We ran r²SCAN+rVV10 on the reaction HF(g) → F(surface) + 1/2 H2(g) on initially unpassivated HfN(100) with fluorine adsorbed to an areal density of 29.4 atoms/nm² (A = 0.81 nm² per surface cell) (remark: not checked against measurements; a rebuilt layer, which a real surface needn't reach; the slab may be too thin) and found that its coverage-averaged reaction energy, 0 → this coverage is -1.74 eV.
We ran HSE06//r²SCAN+rVV10 on the reaction 1/2 O2(g) → O(surface) on Ge(111) whose top Ge atoms each carry one H, after 21.7 O per nm² have adsorbed (A = 1.25 nm² per surface cell) (remark: r2SCAN+rVV10 missed its lab check on metals; a rebuilt layer, which a real surface needn't reach) and found that its coverage-averaged reaction energy, 0 → this coverage is -2.49 eV and its average ΔE of reaction over the coverage range from 14.4 per nm² to the present coverage is -2.64 eV.
We ran r²SCAN+rVV10 on the reaction O(surface) + 2 HBr(g) → 2 Br(surface) + H2O(g) on clean TiO2-terminated tetragonal SrTiO3(001) surface after substitution of 2.5 O nm⁻² by 2 Br each (A = 1.21 nm² per surface cell) (remark: not checked against measurements; a rebuilt layer, which a real surface needn't reach) and found that its coverage-averaged reaction energy, 0 → this coverage is -2.02 eV and its average ΔE of reaction over the coverage range from 0.8 per nm² to the present coverage is -1.92 eV.
When the reaction HF(g) → HF(surface, split or whole) on hydroxylated α-Al2O3(1-102), with 4.1 terminal OH and 4.1 bridging OH per nm², after adsorbing 6.6 HF per nm² (A = 1.22 nm² per surface cell) is calculated with r²SCAN+rVV10 (remark: not checked against measurements; a rebuilt layer, which a real surface needn't reach; the starting surface has a lower form), the coverage-averaged reaction energy, 0 → this coverage is -1.98 eV and the average ΔE of reaction over the coverage range from 4.9 per nm² to the present coverage is -1.17 eV.
When the reaction H(surface) + 1/2 F2(g) → F(surface) + 1/2 H2(g) on 4H-SiC(000-1), with one H on each top C atom, after replacing 9.2 H per nm² by F (0.98 nm² cell) is calculated with RPBE//r²SCAN+rVV10 (remark: r2SCAN+rVV10 missed its lab check on metals; a rebuilt layer, which a real surface needn't reach; on the hexagonally stacked one of this polytype's two terraces; this coverage is unstable against its neighbours, or a lower structure was missed), the coverage-averaged reaction energy, 0 → this coverage is -2.20 eV.
We ran rev-vdW-DF2//r²SCAN+rVV10 on the reaction NH3(g) → N(surface) + 3/2 H2(g) on initially bare Ru(10-10), after adsorbing 6.5 N per nm² (0.92 nm² cell) (remark: r2SCAN+rVV10 missed its lab check; r2SCAN+rVV10's magnetism here may be an artefact) and found that its coverage-averaged reaction energy, 0 → this coverage is 0.16 eV.
We ran r²SCAN+rVV10 on the reaction 1/2 S2(g) → S(surface) on initially bare W(110), after adsorbing 1.2 S per nm² (0.85 nm² cell) (remark: this method missed its lab check) and found that its coverage-averaged reaction energy, 0 → this coverage is -4.09 eV.
We ran RPBE//r²SCAN+rVV10 on the reaction 1/2 I2(g) → I(surface) on initially unpassivated InP(110) with iodine adsorbed to an areal density of 5.4 atoms/nm² (A = 1.47 nm² per surface cell) (remark: r2SCAN+rVV10 missed its lab check on metals; a rebuilt layer, which a real surface needn't reach) and found that its coverage-averaged reaction energy, 0 → this coverage is -0.86 eV and its average ΔE of reaction over the coverage range from 4.1 per nm² to the present coverage is -0.74 eV.
We ran RPBE//r²SCAN+rVV10 on the reaction HCl(g) → HCl(surface, split or whole) on initially clean monoclinic WO3(001) with 2.8 HCl per nm² adsorbed (A = 1.08 nm² per surface cell) (remark: not checked against measurements) and found that its coverage-averaged reaction energy, 0 → this coverage is 0.05 eV and its average ΔE of reaction over the coverage range from 1.8 per nm² to the present coverage is 0.07 eV.
When the reaction 1/2 Br2(g) → Br(surface) on C54-TiSi2(001), restructured from the clean surface, after adsorbing 3.8 Br per nm² (A = 1.57 nm² per surface cell) is calculated with r²SCAN+rVV10 (remark: not checked against measurements; a rebuilt layer, which a real surface needn't reach), the coverage-averaged reaction energy, 0 → this coverage is -2.46 eV and the average ΔE of reaction over the coverage range from 0.6 per nm² to the present coverage is -2.45 eV.
When the reaction N(surface) + 3 HF(g) → 3 F(surface) + NH3(g) on F-modified AlN(0001) surface (3 F per 4 top Al) after exchanging 3.0 N per nm² for 3 F each (A = 1.00 nm² per surface cell) is calculated with HSE06//r²SCAN+rVV10 (remark: not checked against measurements; a rebuilt layer, which a real surface needn't reach; the polar slab has an unscreened field), the coverage-averaged reaction energy, 0 → this coverage is -4.16 eV and the average ΔE of reaction over the coverage range from 2.0 per nm² to the present coverage is -4.23 eV.
When the reaction N(g) → N(surface) on clean Ir(100) surface after uptake of 10.2 N atoms/nm² (A = 1.18 nm² per surface cell) is calculated with rev-vdW-DF2//r²SCAN+rVV10 (remark: r2SCAN+rVV10 missed its lab check; a rebuilt layer, which a real surface needn't reach), the coverage-averaged reaction energy, 0 → this coverage is -5.04 eV.